Simulation summary

When non-crystalline Ta₀.₉₃Si₀.₀₇O₂.₄₆₅ is calculated with r2SCAN+rVV10 (remark: a learned potential made the glass; this method failed its lab check; its conductivities tend to be low), the harmonic Allen-Feldman heat conductivity at room temperature is 0.624 W/mK and the D_th at room temperature is 0.295 mm²/s.